DFT results

The etch step (*O)SiF3 + HF(g) + NH3(g) → *OH + NH3(g) + SiF4(g) (HF breaking the last Si-O back bond, with NH3 as the proton's relay) on (101) surface of α-cristobalite SiO2 with a single-silanol density of 4.9 nm⁻² (simulation box with 1.63 nm² in-plane area) was studied in transition-state theory on rev-vdW-DF2//r2SCAN+rVV10 (remark: r2SCAN+rVV10 missed its lab check on barriers; a barrierless path may exist; a higher saddle may lie on the way; a lower path may exist; a proton is already shared or passed in the adsorbed state; the products lie above the transition state; the saddle covers only a later part of the step), where its log10 k (k in s⁻¹, reaction from the adsorbed state, 25 °C) equals 2.4, its log10 k (k in s⁻¹, reaction from the adsorbed state, 250 °C) equals 7.3 and its log10 k (k in s⁻¹, reaction from the adsorbed state, 600 °C) equals 10.0.